initially bare cubic TaN(100), after adsorbing 20.8 O per nm², 0.77 nm² cell / r2SCAN+rVV10 (remark: a rebuilt layer, which a real surface needn't reach; from a provisional projection; r2SCAN+rVV10's magnetism here may be an artefact; the slab may be too thin; the starting surface has a lower form) / ⟨ICOHP⟩ of intact Ta–N back bonds before modification (lifted surface Ta bearing 1 added O): -3.29 eV / ICOHP_avg of retained Ta–N back bonds following the modification step (lifted surface Ta coordinated by 1 introduced O): -4.53 eV
TiN (100) surface, bare before adsorption, with 8.4 × 10¹⁴ F atoms/cm² adsorbed, periodic surface cell, 0.71 nm² in area / r2SCAN+rVV10 (remark: from a provisional projection) / initial-state average ICOHP of the back bonds to N left unbroken, for surface Ti that gains 1 added F neighbors: -3.52 eV / mean ICOHP of the intact Ti–N back bonds after modification, for surface Ti bonded to 1 added F: -2.92 eV
β-Si3N4(0001) with 6.0 OH and 6.0 NH per nm², after replacing 0.7 OH per nm² by F, 1.50 nm² cell / r2SCAN+rVV10 (remark: from a provisional projection; the starting surface has a lower form) / initial-state average ICOHP of the back bonds to N left unbroken, for surface Si that gains 1 added F neighbors: -8.18 eV / mean ICOHP of the intact Si–N back bonds after modification, for surface Si bonded to 1 added F: -8.42 eV
AlN(10-10), with one OH on each top Al and one H on each top N, after replacing 2.2 OH per nm² by F, periodic surface cell, 0.93 nm² in area / r2SCAN+rVV10 (remark: from a provisional projection; the starting surface has a lower form) / initial-state average ICOHP of the back bonds to N left unbroken, for surface Al that gains 1 added F neighbors: -5.43 eV / mean ICOHP of the intact Al–N back bonds after modification, for surface Al bonded to 1 added F: -5.49 eV
pristine GaN(10-10) after adsorption of 6.1 HCl/nm², periodic surface cell, 0.99 nm² in area / r2SCAN+rVV10 (remark: from a provisional projection) / initial-state average ICOHP of the back bonds to N left unbroken, for surface Ga that gains 1 added Cl neighbors: -6.69 eV / mean ICOHP of the intact Ga–N back bonds after modification, for surface Ga bonded to 1 added Cl: -5.46 eV